First-principles data

ScInAl2N4 in C2/m, Cd substituting for Al, 1 in 8 by MACE-MPA-0 (machine-learned potential) => substitution energy E_sub 4.14 eV
Cd2STe in P3m1, N substituting for S (site 2 of 3), 1 in 9 by GGA-PBEsol => substitution energy E_sub 3.29 eV
La4GePTe2 in P2/m, bromine dopant on a phosphorus site, 1 in every 4 substituted by GGA-PBEsol => substitution energy E_sub -0.16 eV
Ti6Ga2P in P-62m, In substituting for Ga, 1 in 6 by GGA-PBEsol => substitution energy E_sub 1.10 eV
Co3Si in P63/mmc, rhodium dopant on a cobalt site, 1 in every 18 substituted by r2SCAN+rVV10 => substitution energy E_sub -0.13 eV
CuAlI4 in I-4, indium dopant on an aluminum site, 1 in every 5 substituted by GGA-PBEsol => substitution energy E_sub 0.68 eV
ordered Mg0.125Zn0.875S0.625Te0.375 in Cm, mercury dopant on a zinc site (site 4 of 7), 1 in every 14 substituted by PET-MAD-S 1.6 (machine-learned potential) => substitution energy E_sub 1.49 eV
Y2Pt4NiGa3 in C222, Al substituting for Pt (site 2 of 3), 1 in 12 by HSE => substitution energy E_sub 1.26 eV
CuAl2-type iron digermanide, cobalt dopant on a germanium site, 1 in every 16 substituted by r²SCAN => substitution energy E_sub 0.50 eV
ordered Sr0.5Ca0.5SnO3 in Pmn21, sodium dopant on a calcium site, 1 in every 4 substituted by r2SCAN+rVV10 (remark: doubtful: it includes the strain energy of another functional's geometry) => substitution energy E_sub 5.42 eV
γ-GaSe in R3m, Zr substituting for Ga (site 1 of 2), 1 in 14 by SevenNet-l3i5+D3(BJ) (machine-learned potential) => substitution energy E_sub -0.09 eV
ordered Mg0.25Cd0.75Te in Pmm2, gallium dopant on a cadmium site (site 1 of 2), 1 in every 12 substituted by HSE => substitution energy E_sub 1.20 eV
Y2Pd2In in P4/mbm, Cd substituting for Pd, 1 in 12 by GGA-PBEsol => substitution energy E_sub 1.27 eV
Li2NbOsO6 in R-3, tellurium dopant on an osmium site, 1 in every 4 substituted by r²SCAN (remark: not the ground state; doubtful) => substitution energy E_sub 0.10 eV
Ti2MoC2Si in P63mc, zirconium dopant on a titanium site (3-fold site), 1 in every 16 substituted by PET-MAD-S 1.6 (machine-learned potential) => substitution energy E_sub 0.16 eV
delta-Al3Ni2 in P-3m1, bismuth dopant on a nickel site, 1 in every 12 substituted by AM05 (remark: doubtful: it includes the strain energy of another functional's geometry) => substitution energy E_sub 4.27 eV
ordered ZnS0.25Se0.75 in P-4m2, aluminum dopant on a zinc site (next to 4 Se), 1 in every 16 substituted by r²SCAN => substitution energy E_sub 1.35 eV
In4Ga3As3Sb4 in P1, Te substituting for As (next to 4 In), 1 in 6 by GGA-PBEsol (remark: doubtful) => substitution energy E_sub 0.18 eV
V4Mo3Co in P4/mmm, niobium dopant on a molybdenum site (8-fold site), 1 in every 12 substituted by GGA-PBEsol => substitution energy E_sub 0.32 eV
HgI2Cl in P1, tellurium dopant on an iodine site (site 3 of 4), 1 in every 16 substituted by N12 (remark: doubtful: it includes the strain energy of another functional's geometry) => substitution energy E_sub 0.96 eV
HfSi2C3 in P3m1, boron dopant on a silicon site (site 3 of 4), 1 in every 16 substituted by r2SCAN+rVV10 => substitution energy E_sub 3.39 eV
Ga4AlN2P3 in R3m, lead dopant on a gallium site (site 3 of 4), 1 in every 12 substituted by HSE => substitution energy E_sub 1.45 eV
ordered CaMg1.5Zn0.5 in R-3m, tin dopant on a zinc site, 1 in every 4 substituted by HSE => substitution energy E_sub -1.02 eV
ordered inverse spinel zinc orthotitanate, tantalum dopant on a titanium site, 1 in every 4 substituted by HSE (remark: doubtful: it includes the strain energy of another functional's geometry) => substitution energy E_sub 1.62 eV